At the r2SCAN+rVV10 level, a C atom (in C8H25N4Sn; bonded to 3 H and N; 1.8 Å above the adsorbate-free surface's top heavy atom; one of 2 alike) of reacted Sn(NMe2)4 (turned into C8H25N4Sn (with H from the slab, on Hf and N)) on amino-functionalized (001) facet of monoclinic-phase HfO2, carrying 3.8 NH2 bridges and 3.8 OH bridges per nm² (adsorbed at an areal density of 0.95/nm²) (remark: the surface is metastable, as it has a lower form; other products may be lower) shows a shortest C–H bond of 1.09 angstrom, a maximum bond distance r_max(C–H) of 1.10 angstrom and a bond length d(C-N) of 1.47 angstrom.
At the r2SCAN+rVV10 level, a surface C atom (bonded to 3 H, and to O of the adsorbate; 0.1 Å above the adsorbate-free surface's top heavy atom) beside reacted atomic O (turned into CH3O (with CH3 from the slab, on Si)) on amorphous SiO2 (OSiMe3: 2.1 nm⁻², OH: 2.1 nm⁻²) (adsorbed at an areal density of 0.69/nm²) (remark: one small patch, and a learned potential made the glass; the surface is metastable, as it has a lower form; other products may be lower) shows a shortest C–H bond of 1.09 angstrom, a maximum bond distance r_max(C–H) of 1.10 angstrom and a C–O bond length to the adsorbate of 1.42 angstrom.